Calculated properties

Crystal, Symmetry, Case, Functional, Remark, "d_min(Au–P), q = 0 [Å]", Gold displacement from the lattice site in the 0 charge state [Å]
AlInP2, P-4m2, gold substituting for indium, DFT (r2SCAN), this charge state isn't settled, 2.46, 0.01